Simulation summary

Within PBEsol, Ti<sub>2</sub>Ag [I4/mmm] (in the unit cell of Zr<sub>2</sub>Ag) is found to have a Fermi velocity averaged over the Fermi surface of 3.108 10⁵ m/s, a directionally averaged bare plasma frequency of 3.146 eV, a ħω_p,ab of 2.972 eV, a Drude plasma energy ħω_p along the c axis of 3.468 eV, a mean ρ<sub>0</sub> × λ over crystal directions of 18.41 10⁻¹⁶ Ω m² and a basal-plane ρλ of 20.85 10⁻¹⁶ Ω m².
Within PBEsol, L11 PtCu [R-3m] (-1% biaxial strain in the (0001) plane) is found to have a Fermi velocity averaged over the Fermi surface of 7.813 10⁵ m/s, an E<sub>strain</sub> of 3.846 meV per atom and an average in-plane stress (σ<sub>xx</sub> + σ<sub>yy</sub>)/2 (tensile > 0) of -4.455 GPa.
Within PW91, Se [C2/m] (at 4.5 GPa) is found to have a Fermi velocity averaged over the Fermi surface of 5.766 10⁵ m/s.
NiCu [P-6m2] was studied in PBE, where its Fermi velocity averaged over the Fermi surface equals 3.623 10⁵ m/s.